Computed values

Compound	Symmetry	Case	Functional	Remark	Result
Mg₂Cd₃S₃Se₂	Cm	point defect P_S (next to 1 Cd and 3 Mg), 1 out of 9	DD-r²SCANH	doubtful	computed largest energy gap near the Fermi level 1.210 eV
FeTi2O5	Cmcm	(001) surface, 10.0 Å film	hybrid DFT (HSE06)	-	maximum atom-resolved spin moment 3.503 μB
RuCu₂Al₃	P4/mmm	(110)-oriented surface, film 12.8 angstroms in thickness	r²SCAN+rVV10	-	surface energy 1.8 J m-2
Hg₂Zn₂S₃Se	Pm	neutral point defect V_S (site 2 of 3), 32-atom supercell, elemental reference states	hybrid DFT (HSE06)	doubtful: it includes the strain energy of another functional's geometry	E_form 2.2 eV